Computed values

the reaction SiCl3OCH(CH3)2* → CH3CH(CH3)O* + SiCl3* on Si/Ti-terminated C54-TiSi2(131) (axes a < b < c) by harmonic transition-state theory on rev-vdW-DF2 (remark: this method missed its lab check on barriers; the path may rise further; a lower path, on which other bonds change too, may exist; only an estimate, as no saddle converged; further bonds break past the saddle) => decadic logarithm of the forward rate coefficient in s⁻¹ at 200 °C 2.6, decadic logarithm of the forward rate coefficient in s⁻¹ at 300 °C 4.1, decadic logarithm of the forward rate coefficient in s⁻¹ at 400 °C 5.3, log10 k_b (s⁻¹ per site, unit coverages) at 300 °C -13.0, reactive sticking coefficient at 300 °C (log10) -3.8
amorphous indium gallium oxide with an atomic In:Ga ratio of 1:2, O atom (bonded to 2 In and 1 Ga; 3.16 Å from the defect) at an O vacancy holding two H (charge +2; as one H on metal and a hydroxyl; the missing O was bonded to 1 In and 2 Ga; nearest metals Ga at 1.9 Å, In at 2.2 Å, Ga at 2.5 Å, Ga at 2.8 Å and Ga at 3.6 Å) by r2SCAN (remark: not checked against measurements; a learned potential made the glass; without the cell's charged background, about 0.2 eV higher per unit of positive charge; with the core hole its sign may differ) => O 1s binding energy shift without final-state effects, relative to the O average in the defect-free film -0.31 eV, defect-induced initial-state shift in the O 1s binding energy of the same atom 0.17 eV
w-AlN, defect pair of substitutional S on the N site and substitutional Li on the Al site, charge 0, spin 1/2, about Cs symmetry, nucleus: S with 1 Li at 2.17 Å and 3 Al at 2.19 to 2.26 Å, part of the defect, 3.12 Å from the atom with the most spin by HSE06 (remark: the isotropic part lacks core polarization) => A_iso(³³S) 11.9 MHz, b(³³S) [A∥ = a + 2b] 4.64 MHz
single Cd atom on suspended single-layer 1H-MoTe2 with one V_Te in the top face, at the site where it settles coming from above, 62 atoms per repeat unit of the sheet by HSE06+rVV10 on r2SCAN+rVV10 geometries => ε_HOMO relative to E_vac on the atom's side -5.18 eV, ε_LUMO relative to E_vac on the atom's side -3.87 eV
gaseous BBr3(thf), name: tribromo(tetrahydrofuran)boron by binary-encounter-Bethe (BEB) theory on G0W0 levels//ωB97X-D3(BJ) (remark: not checked against measurements) => rate coefficient for ionization by electron impact (Maxwell–Boltzmann distribution, k_BT_e = 2 eV) 9.7e-16 m³/s, rate coefficient for ionization by electron impact (Maxwell–Boltzmann distribution, k_BT_e = 3 eV) 7.3e-15 m³/s, rate coefficient for ionization by electron impact (Maxwell–Boltzmann distribution, k_BT_e = 5 eV) 4.4e-14 m³/s, rate coefficient for ionization by electron impact (Maxwell–Boltzmann distribution, k_BT_e = 10 eV) 2.1e-13 m³/s
bare amorphous Al2O3, C atom (bonded to H and 2 C; C-C 1.38 to 1.39 Å; one of 2 alike) of intact adsorbed pyridine, coverage 0.90 per nm² by HSE06 ΔSCF on r2SCAN+rVV10 geometries (remark: not checked against measurements; one small patch, and a learned potential made the glass; a bond of the surface opens; less sure, as electrons probably drifted into a level that the hole pulls down) => core-level C 1s binding-energy shift (relative to C bonded to H and 2 C in gaseous pyridine, the lower in binding energy of 2 such) 1.33 eV
O interstitial near the amorphous Al2O3/amorphous InGaZn4O7 interface, 5.1 Å from interface 1 in a-Al2O3, bonded to 3 Al for q = 0 and to 3 Al for q = -2 by HSE06 (remark: one site in one model; the defect moves or rebonds away from this site; this method missed its lab check) => E(0/-1) − E_V, with E_V of amorphous InGaZn4O7 1.89 eV, E_c − E(0/-1), amorphous InGaZn4O7 0.58 eV, E(0/-1) − E_V, with E_V of amorphous Al2O3 2.04 eV, E_c − E(0/-1), amorphous Al2O3 3.40 eV
step in which adsorbed CH3 and adsorbed O react to give adsorbed CH2 and adsorbed OH on Rh(100) by harmonic transition-state theory on RPBE//rev-vdW-DF2 => log10 of the site-normalized forward rate constant in s⁻¹ at unit coverages, 200 °C 2.9, log10 of the site-normalized forward rate constant in s⁻¹ at unit coverages, 300 °C 4.5, log10 of the site-normalized forward rate constant in s⁻¹ at unit coverages, 400 °C 5.6, log10 k_b (s⁻¹ per site, unit coverages) at 300 °C 2.8